When solid Ru(C5H5)(CO)2I (molecular crystal, space group P21/c, 4 formula units per primitive cell, an ordered model of a disordered crystal) is calculated with rev-vdW-DF2, the average Ru-I bond distance is 2.732 Å, the average Ru-C bond distance is 2.145 Å, the shortest O···H contact between neighbouring molecules is 2.44 Å, the shortest I···H contact between neighbouring molecules is 3.05 Å, the shortest C···H contact between neighbouring molecules is 2.90 Å and the shortest Ru···O contact between neighbouring molecules is 4.39 Å.